First-principles data

| Crystal | Space group | System | Functional | Computed band gap [eV] | lab value |
|---|---|---|---|---|---|
| Pt2SeS | P4_2 | - | B3PW91 | 1.35 | - |
| hcp Sn | - | (11-20) surface plane, thickness t = 11.8 Å | rVV10 | 0.00 | bulk Sn (α): band gap 0.0 eV (0 K, direct) |